Compound & Symmetry & Theory & Remark & Energy of mixing from Li4C2PN3 and Li4Si2PN3 in the Amm2 structure [meV/atom] \\
\hline
Li₄SiCPN₃ & Amm2 & PBE & doubtful: it includes the strain energy of another functional's geometry & 12.60 \\